DFT results

PBE0-D3(BJ)//ωB97X-D3(BJ) gives gaseous MoCp2(OH)2 (name: bis(cyclopentadienyl)dihydroxomolybdenum) (remark: not checked against measurements; a ground state's spin is unsure) an adiabatic electron affinity (the anion is rearranged) of 0.71 eV and an anion vertical detachment energy (the anion is rearranged) of 2.04 eV. r²SCAN-D4//ωB97X-D3(BJ) gives gaseous Si(iBu)Cl3 (name: trichloro(isobutyl)silane) (remark: this method's mean absolute error is over its lab check's limit) an adiabatic electron affinity of 0.49 eV.